LAK on r2SCAN geometries predicts that Sn-doped InAs (F-43m, 6.25% of As sites substituted, 1.1×10²¹ cm⁻³) (regular array of uncharged dopant atoms, r2SCAN+rVV10-optimized cell of the undoped host, spin-orbit effects omitted) (remark: the same calculation in HSE06 missed its lab check) has an optical bandgap increase with E_F lowered rigidly in the undoped host bands to give the same hole count of 0.534 eV, a rigid-band m*_opt of the dopant-free host at matched hole concentration of 0.516 mₑ and an unscreened intraband plasma energy ħω_p of the dopant-free host with the Fermi level rigidly shifted to the same hole density of 1.72 eV.